Calculated properties

| formula | space group | theory | result |
|---|---|---|---|
| hexagonal Ba2ZnAlGe2 | #187 | DFT (PBEsol) | logarithmic mean energy of the phonons that couple 5.2 meV; London penetration depth without defects 111 nm; coherence length without defects 36 nm; spread of the superconducting gap over the Fermi surface 85 %; product of λ and the phonons' mean square energy 121 meV² |
| rhombohedral Lu2TaMoC4 | #166 | DFT (PBEsol) | logarithmic mean energy of the phonons that couple 16.8 meV; London penetration depth without defects 89 nm; coherence length without defects 17 nm; spread of the superconducting gap over the Fermi surface 62 %; product of λ and the phonons' mean square energy 1244 meV² |
| L12 ZrIr3 | #221 | DFT (PBEsol) | logarithmic mean energy of the phonons that couple 15.9 meV; London penetration depth without defects 37 nm; coherence length without defects 1939 nm; product of λ and the phonons' mean square energy 122 meV² |
| hexagonal LaThPt2Si2 | #187 | DFT (PBEsol) | logarithmic mean energy of the phonons that couple 9.5 meV; London penetration depth without defects 75 nm; coherence length without defects 44 nm; spread of the superconducting gap over the Fermi surface 41 %; product of λ and the phonons' mean square energy 192 meV² |
| trigonal Ti3Se4S2 | #164 | DFT (PBEsol) | logarithmic mean energy of the phonons that couple 17.1 meV; London penetration depth without defects 91 nm; coherence length without defects 1527 nm; product of λ and the phonons' mean square energy 167 meV² |
| orthorhombic CaRhGe2 | #63 | DFT (PBEsol) | logarithmic mean energy of the phonons that couple 9.2 meV; London penetration depth without defects 55 nm; coherence length without defects 116 nm; spread of the superconducting gap over the Fermi surface 28 %; product of λ and the phonons' mean square energy 138 meV² |
| hexagonal LiAl3 | #194 | r2SCAN meta-GGA | logarithmic mean energy of the phonons that couple 25.3 meV; London penetration depth without defects in r2SCAN 30 nm; coherence length without defects in r2SCAN 792 nm; spread of the superconducting gap over the Fermi surface in r2SCAN 25 %; product of λ and the phonons' mean square energy in r2SCAN 390 meV² |
| cubic Li2MgZn | #225 | DFT (PBEsol) | logarithmic mean energy of the phonons that couple 13.7 meV; London penetration depth without defects 33 nm; coherence length without defects 943 nm; product of λ and the phonons' mean square energy 236 meV² |
| hexagonal CaBeGe | #187 | DFT (PBEsol) | logarithmic mean energy of the phonons that couple 21.6 meV; London penetration depth without defects 64 nm; coherence length without defects 1265 nm; spread of the superconducting gap over the Fermi surface 97 %; product of λ and the phonons' mean square energy 443 meV² |
| Ba2CaSi | P4/nmm | DFT (PBEsol) | logarithmic mean energy of the phonons that couple 6.8 meV; product of λ and the phonons' mean square energy 23 meV² |
| orthorhombic Li2PdH3 | #71 | DFT (PBEsol) | logarithmic mean energy of the phonons that couple 42.6 meV; London penetration depth without defects 47 nm; coherence length without defects 63 nm; spread of the superconducting gap over the Fermi surface 91 %; product of λ and the phonons' mean square energy 3260 meV² |
| ZrRhGe | P-62m | DFT (PBEsol) | logarithmic mean energy of the phonons that couple 12.8 meV; London penetration depth without defects 95 nm; coherence length without defects 33 nm; spread of the superconducting gap over the Fermi surface 71 %; product of λ and the phonons' mean square energy 199 meV² |